{"compound": "reaction of HF(aq) with the low-k SiOCH model cluster Si(CH₃)(OH)₂-OSiH₃ that cleaves the Si–O bond", "system": "2 added explicit waters, c(etchant) = 1 mol/L, along the associative path", "method": "r²SCAN-D4/SMD//B3LYP-D4", "remark": "this method missed its lab check", "free energy of activation ΔG_act (25 °C, max. rise from reactants or any prior minimum) [kJ/mol]": 56.8, "decadic logarithm of the Eyring–Polanyi rate per bond in s⁻¹ at 25 °C with etchant at 1 mol dm⁻³": 2.8}
{"compound": "bare cubic TaN(100), distorted", "system": "surface Ta atom (bonded to 5 N, and to C of the adsorbate; 2.6 Å below the adsorbate-free surface's top heavy atom) beside reacted CF (split into C (on N and Ta) and F (on Ta)), coverage 0.65 per nm²", "method": "RPBE ΔSCF on r²SCAN+rVV10 geometries", "remark": "its lab check passed, but had no case like this; the thin slab distorts; the surface is metastable, as it has a lower form; the slab is probably too thin, so it may be 0.4 eV off; its calibration, in a metal, may not carry over; other products may be lower", "binding energy of the Ta 4f7/2 photoemission line (zero at the Fermi level, calibrated using one measured line) [eV]": 23.30}
{"compound": "wurtzite gallium(III) nitride", "system": "substitutional Zn impurity at the Ga site next to interstitial F, charge -1, Cs symmetry, local vibrational mode: the highest of 6, mostly of atoms other than the defect's F", "method": "r²SCAN", "remark": "may lie within the host's longitudinal optical band", "mode kinetic energy fraction on N at 2.40 Å from the defect F atom (higher value of 2 such neighbors)": 0.41, "mode kinetic energy fraction on N at 2.40 Å from the defect F atom (lower value of 2 such neighbors)": 0.40, "kinetic energy distribution (KED) fraction for the F atom in the defect": 0.04, "fraction of the mode's kinetic energy on one N atom 2.20 Å from the defect F atom": 0.04}
{"compound": "rearranged form of bare C54-TiSi₂(001), after adsorbing 3.8 O per nm²", "system": "surface unit cell of 1.57 nm²", "method": "r²SCAN+rVV10", "remark": "a rebuilt layer, which a real surface needn't reach", "number of back bonds broken in the simulation cell": 10}
{"compound": "(V_O + F) complex near the SiO₂/Si₀.₅Ge₀.₅(001) interface with Si₀.₅Ge₀.₅ coherently strained to Si", "system": "0.3 angstroms inside the Si₀.₅Ge₀.₅ from interface 1", "method": "r²SCAN", "remark": "one site in one model; not checked against measurements", "binding energy of F relative to an interstitial F 8.4 Å into the Si₀.₅Ge₀.₅, EF at the VBM of Si₀.₅Ge₀.₅ (positive = bound) [eV]": 1.80, "E_bind(F) w.r.t. F_i 8.4 Å into Si₀.₅Ge₀.₅, positive if bound, EF = E_midgap of Si₀.₅Ge₀.₅ [eV]": 1.71, "Eb (positive = bound) vs. F_i at 8.4 Å depth in Si₀.₅Ge₀.₅, EF = E_CBM of Si₀.₅Ge₀.₅ [eV]": 1.71}
{"compound": "HfZrO₄ (HZO)", "space_group": "Pc", "system": "substitutional Mg impurity at the Hf site next to an O-site vacancy, 2Hf+1Zr-coordinated O site (mean 2.11 Å), net spin polarization 1 μB in the +1 charge state and 0 μB in the 0 charge state", "method": "HSE06", "remark": "one charge is never the lowest (negative U); such energies were too low in their lab check", "vertical transition energy for radiative electron capture, initial charge state +1 [eV]": 3.48}
{"compound": "α-cristobalite SiO₂(101) surface with 4.9 single silanol groups per nm²", "system": "N atom (in Cl2H2NV; bonded to 2 H and V; donating an H bond to O) of the adsorbed product of the step O-VCl3* + NH3 → O-VCl2(NH2)* + HCl (earlier: VCl4 binds at O-H and loses Cl as HCl), coverage 0.61 × 10¹⁴ cm⁻²", "method": "HSE06 ΔSCF on r²SCAN+rVV10 geometries", "remark": "its lab check passed, but had no case like this; the product may have lower forms", "N 1s BE (vs. E_vac of the adsorbate-free surface, one-point calibration to experiment) [eV]": 404.16}
{"compound": "(111) face of bare gold", "system": "ordered monolayer of the carboxylic acid C3H6O2 (R-COOH → RCOO* + ½ H2, R = ethyl)", "method": "rev-vdW-DF2", "remark": "this kind of calculation missed its lab check; without the herringbone reconstruction", "surface coverage that minimizes the energy per molecule (out of 3.92, 4.58 and 5.49) [molecules/nm²]": 4.58}
{"compound": "2×1-reconstructed Si₀.₅Ge₀.₅(100) with one H on each dimer atom, modified by adding O at 13.1 per nm²", "system": "recoil ejection of OH from the surface, OH recoiling as a unit along the outward normal, bound to the surface by 1 O–Si bond, its O initially 0.26 Å below the uppermost atom, 1.22 nm² supercell at 0 K", "method": "r²SCAN+rVV10 on r²SCAN geometries", "remark": "not checked against measurements", "energy to remove a neutral OH fragment to infinity without any relaxation [eV]": 5.89}
{"compound": "elementary step Mo((CH₃)₃CN)2(N(CH₃)₂)2(ads) → Mo((CH₃)₃CN)2(N(CH₃)₂)(ads) + N(CH₃)₂(ads) on NH-precovered Mo(321) (9.0 NH nm⁻²)", "system": "1.67 nm² surface supercell", "method": "rev-vdW-DF2", "remark": "this method missed its lab check on clean surfaces' barriers; the layer rearranges into a higher form than its reference, and a lower one may exist; it may split as it lands; the search may have missed a lower arrangement of the layer", "reaction barrier measured from the adsorbed reactant [eV]": 0.33}
{"compound": "initially bare Ta(110), after adsorbing 4.3 O per nm²", "system": "reaction 1/2 O2(g) → O(surface), 0.92 nm² cell", "method": "rev-vdW-DF2//r²SCAN+rVV10", "remark": "r2SCAN+rVV10 missed its lab check", "mean differential reaction energy over the range from zero to this coverage [eV]": -5.09, "ΔEr averaged over the coverage interval starting at 3.3 nm⁻² and ending at this coverage [eV]": -5.02}
{"compound": "O monovacancy close to the am-SiO₂/beta-Ga₂O₃(2̄01) heterointerface", "system": "1.0 Å into β-Ga₂O₃ from interface 1, site bonded to 3 Ga", "method": "HSE06", "remark": "one site in one model", "net spin polarization N↑ − N↓ in charge state 0 [μ_B]": 0.00, "minimum gallium–gallium separation across the vacancy in the 0 charge state [Å]": 2.44}
{"compound": "diffusion of the pair of substitutional Ti and a vacancy on Ni sites in bulk MnP-type NiSi", "method": "RPBE", "remark": "not checked against measurements", "migration activation energy [eV]": 2.05}
{"compound": "a-InGaZnO₄ obtained at a quenching rate of 3 K ps⁻¹", "system": "O vacancy holding one H (charge +1)", "method": "r²SCAN", "remark": "not checked against measurements; a learned potential made the glass; without the cell's charged background, about 0.2 eV higher per unit of positive charge; with the core hole its sign may differ; some sites include a lasting rearrangement of the glass", "initial-state O 1s BE shift (avg. over O within 4 Å of the defect vs. same atoms without it, avg. of 24 sites) [eV]": 0.09, "minimum over 24 defect sites of the mean initial-state O 1s core-level binding-energy shift of O atoms within 4 Å of the defect, relative to the same atoms without the defect [eV]": -0.07, "initial-state ΔEB(O 1s) (mean for the defect's O neighbors within 4 Å, referenced to the same atoms in the defect-free cell, highest of 24 sites) [eV]": 0.27}
{"compound": "CH₃CH(CH₃)OH* → CH₃C(CH₃)OH* + H* on Rh(111) precovered with 3.0 PF₃/nm²", "system": "1.01 nm² surface supercell", "method": "harmonic transition-state theory on r²SCAN+rVV10//rev-vdW-DF2", "remark": "the same calculation in rev-vdW-DF2 missed its lab check on clean surfaces' barriers; the slab's lower magnetic state isn't used; may be too fast, as any rise to the separated fragments isn't counted", "lg(k_fwd/s⁻¹) at 200 °C": 6.0, "lg(k_fwd/s⁻¹) at 300 °C": 7.2, "lg(k_fwd/s⁻¹) at 400 °C": 8.0}
{"compound": "zinc-blende ZnTe", "system": "interstitial H, charge state -1, free-carrier scattering neglected, defect concentration 1 × 10²⁰ cm⁻³", "method": "r²SCAN + T-matrix and Boltzmann transport", "remark": "this method missed its lab check on dopants that give free carriers; the defect's scattering is probably a little low; rough, as an atom is too loosely held to be harmonic", "lattice thermal conductivity at 300 K with a boundary scattering length of 20 nm [W/(m·K)]": 2.25, "lattice thermal conductivity at 300 K with a boundary scattering length of 100 nm [W/(m·K)]": 3.81, "lattice thermal conductivity at 300 K with a boundary scattering length of 1000 nm [W/(m·K)]": 5.58}
{"compound": "amorphous InGaO_x (In/Ga = 1/2)", "system": "In atom (bonded to 5 O; to 6 O without the defect; 3.64 Å from the defect) at an O vacancy (charge 0; the missing O was bonded to 1 In and 2 Ga; nearest metals Ga at 1.7 Å, In at 1.8 Å, Ga at 2.4 Å, Ga at 3.4 Å and Ga at 3.4 Å)", "method": "HSE06 on r²SCAN geometries", "remark": "such values missed their lab check, which had only other elements; a learned potential made the glass; it may ionize in a larger cell", "¹¹⁵In NQCC (C_Q) [MHz]": 244}
{"compound": "Si₃N₄ (amorphous, surface NH₂: 4.3 nm⁻², surface NH: 4.3 nm⁻²)", "system": "band of the bend of NH bonded to two Si (one mode per cell) at the reacting site before the step N-H* + SiMe3(NMe2) → N-SiMe3* + HNMe2, 1.2 nm² supercell", "method": "PBEsol", "remark": "not checked against measurements; one small patch, and a learned potential made the glass; rough, from few k-points", "in-plane infrared intensity Ix + Iy per cell [km/mol]": 190}
{"compound": "amorphous In-Ga-Zn oxide (In:Ga:Zn = 1:4:1)", "system": "nearest metal to an H on metal at an O vacancy holding one H (charge -1; with two electrons trapped on metals)", "method": "LAK on r²SCAN geometries", "remark": "such values missed their lab check; a learned potential made the glass; some sites may ionize in a larger cell; some sites include a lasting rearrangement of the glass; most sites are probably less stable than at charge +1", "absolute ⁷¹Ga C_Q (mean of 19 sites where that metal is Ga) [MHz]": 23.0, "minimum magnitude of C_Q(⁷¹Ga) over 19 such Ga sites [MHz]": 9.0, "greatest absolute value of e²qQ/h (C_Q) for ⁷¹Ga among 19 such sites occupied by gallium [MHz]": 38.9, "1σ spread in the absolute ⁷¹Ga quadrupole coupling constant C_Q across 19 sites where the atom is Ga [MHz]": 8.5, "mean abs. C_Q(⁷¹Ga), 13 GaO_3H_1 sites [MHz]": 22.9, "mean abs. C_Q(⁷¹Ga), 6 GaO_4H_1 sites [MHz]": 23.1}
{"compound": "zinc-blende cadmium telluride", "system": "substitutional Ge impurity at the Cd site, chemical potentials referenced to the elemental phases", "method": "r²SCAN+rVV10 with HSE06 band edges", "remark": "not checked against measurements", "defect formation energy E^f for a mid-gap Fermi level [eV]": 1.86, "lowest-formation-energy charge state at midgap [e]": 0.00}
{"compound": "zinc-blende gallium(III) arsenide", "system": "substitutional B impurity at the Ga site next to a substitutional Sn impurity at the Ga site, Cs-symmetric defect, net charge +1", "method": "RPBE at r²SCAN's lattice", "average B–As bond length (4 bonds of the defect B, 64-site supercell, single k-point) [Å]": 2.156}
{"compound": "bond-breaking step RuCl₂(CO)₃* → RuCl(CO)₃* + Cl* on oxygen-precovered ruthenium (0001), 7.9 O nm⁻²", "system": "1.02 nm² surface supercell", "method": "harmonic transition-state theory on RPBE//rev-vdW-DF2", "remark": "the barrier may be too high, as the path starts above the reactants' lowest state; may be too fast, as any rise to the separated fragments isn't counted", "lg(k_fwd/s⁻¹) at 200 °C": 6.5, "lg(k_fwd/s⁻¹) at 300 °C": 7.6, "lg(k_fwd/s⁻¹) at 400 °C": 8.3, "log10 of the reactive sticking coefficient at 300 °C, neglecting site blocking by the layer": -8.6}
{"compound": "the gas-phase ion-pair formation e⁻ + Ta(SH)5 → Ta(SH)4⁺ + SH⁻ + e⁻", "method": "CCSD(T)//ωB97X-D3(BJ)", "remark": "not checked against measurements", "reaction threshold energy from thermochemistry at 0 K [eV]": 7.15}
{"compound": "acid dissociation equilibrium [Rh(NH₃)(H₂O)₅]³⁺ ⇌ [Rh(NH₃)(OH)(H₂O)₄]²⁺ + H⁺ in water", "method": "r²SCAN-D4/SMD//B3LYP-D4 with 12 explicit outer waters", "remark": "the same calculation in ωB97M-V/SMD missed its lab check; the method's mean absolute error on like measurements is 2.6 log units", "ionisation constant pKa at 25 °C": -0.7}
{"compound": "amorphous SiO₂ sandwiched between W(110) electrodes with 1.8 additional O atoms/nm²", "system": "W atom (bonded to 1 O at 2.05 Å and 10 W at 2.70 to 3.21 Å; bonded to the added O; 4.4 Å into the electrode from the electrode's other outer plane) at interstitial O (3.6 Å into the electrode from the electrode's outer plane) in a stack", "method": "r²SCAN ΔSCF", "remark": "atoms' shifts narrowly missed their lab check; one small model of the interface; the stack has a lower, rebuilt form", "ΔBE (W 4f, same atom, with defect minus without) [eV]": 0.25}
{"compound": "amorphous indium gallium zinc oxide with an atomic ratio of In:Ga:Zn = 2:3:1", "system": "O atom (bonded to 3 In and 1 Zn; 3.06 Å from the defect) at an O vacancy (charge 0; the missing O was bonded to 2 In and 2 Ga; nearest metals Ga at 1.6 Å, In at 1.8 Å, In at 2.5 Å, Ga at 2.8 Å and Zn at 2.9 Å)", "method": "HSE06 on r²SCAN geometries", "remark": "such values missed their lab check; a learned potential made the glass", "¹⁷O quadrupole coupling C_Q (eQV_zz/h) [MHz]": 3.16}
{"compound": "amorphous Ga-Zn oxide (Ga:Zn = 1:1)", "system": "O atom (neighbours Ga at 1.80 Å (which has 4 O), Zn at 1.88 Å (3 O), Zn at 1.93 Å (4 O); 2.96 Å from the defect) at an O vacancy holding one H (charge +1; as H on metal; the missing O was bonded to 2 Ga and 1 Zn; nearest metals Zn at 1.9 Å, Ga at 2.0 Å, Ga at 3.1 Å, Zn at 3.3 Å and Zn at 3.5 Å)", "method": "r²SCAN", "remark": "such values missed their lab check; a learned potential made the glass", "¹⁷O quadrupole coupling C_Q (eQV_zz/h) [MHz]": 4.38, "EFG asymmetry parameter η": 0.34}
{"compound": "SnHCl₃ + SiH₄ → SnH₂Cl₂ + SiH₃Cl (gas-phase ligand exchange)", "method": "r²SCAN-D4//ωB97X-D3(BJ)", "remark": "not checked against measurements", "enthalpic barrier at 298 K from infinitely separated reactants along the singlet reaction path [kJ/mol]": 127.4}
{"compound": "a free-standing (100) film of 6 cation layers cut from polar orthorhombic (Pca21) HfO2", "system": "polar axis c, 1×2 cell, bare, doped with 1 Ce for Hf per 51 Å² cell, dopants in the second cation layer", "method": "r²SCAN+rVV10", "remark": "not checked against measurements; the k-mesh can miss a band edge", "ionization energy (IE) on the side nearer the dopant atoms [eV]": 7.56, "VBM depth below the far-side vacuum level [eV]": 7.67, "electron affinity (EA) at the face closest to the dopants [eV]": 5.63, "far-side electron affinity [eV]": 5.75, "calculated band-gap energy (counting any surface states) [eV]": 1.92}
{"compound": "layer of P adatoms on the Al-terminated (101̄1) surface of Ni₂Al₃", "system": "1.21 nm² surface supercell", "method": "optB88-vdW//rev-vdW-DF2", "remark": "not checked against measurements", "adsorbate formation energy averaged over the layer, 10.8 nm⁻², with chemical potentials set by PH₃(g) and H₂(g) [eV]": -0.79, "adsorbate formation energy averaged over the layer, 12.4 nm⁻², with chemical potentials set by PH₃(g) and H₂(g) [eV]": -0.67, "adsorbate formation energy averaged over the layer, 13.2 nm⁻², with chemical potentials set by PH₃(g) and H₂(g) [eV]": -0.62}
{"compound": "M-phase (P21/c) ZrO₂ (1̄11) film with 6 layers of metal ions and vacuum on both sides", "system": "with 2 H2O taken up on each face, doped with 1 Si for Zr per 44 Å² cell, dopants in the second cation layer", "method": "PBEsol on r²SCAN+rVV10 geometries", "remark": "not checked against measurements", "Si solution energy E_sol (α-cristobalite as source, monoclinic ZrO₂ as by-product) [eV per Si]": 1.497}
{"compound": "MFM capacitor at V = 0 (film: Pca21 ZrO₂ (001), both electrodes: Mo (110))", "system": "8 cation planes thick, bcc Mo strained to fit the film, abrupt single-domain model, polarization counted from cubic fluorite, with 1 O removed for each outermost cation at its top interface, polarized toward the top interface", "method": "PBEsol with a finer k-mesh on r²SCAN+rVV10 geometries", "remark": "the same calculation in HSE06 missed its lab check", "electron barrier height for polarization directed away from the interface [eV]": 1.09, "n-type Schottky barrier with polarisation pointing towards the interface [eV]": 0.36, "hole barrier height for polarization directed away from the interface [eV]": 2.76, "Φp (P pointing toward the interface) [eV]": 3.49}